## hcp nickel
rev-vdW-DF2 results
total magnetic moment per atom: 0.61 Bohr magnetons per atom
experiment: Ni (fcc, Fm-3m): saturation moment per atom = 0.6 μB

## CaPbSn2O6 (Fm-3m)
r²SCAN results
m_e*: 0.26 m0